First-principles data

formula & space group & system & method & binding energy of the lowest direct exciton [eV] \\
\hline
NaMoTl2F6 & Fm-3m & +2% biaxial strain in the (111) plane & G0W0+BSE & 2.528 \\